{"formula": "a single Ni adatom on Al(111) under 1.5% of biaxial compression", "xc": "r²SCAN+rVV10", "nearest Al neighbor distance in the transition-state geometry of the most favorable hop [Å]": 2.24, "adatom height at the transition state of the easiest hop, relative to the clean surface's outermost atom [Å]": 1.50, "abs(ms) of the adatom from Hirshfeld partitioning, saddle point of the lowest-barrier hop [μ_B]": 0.00}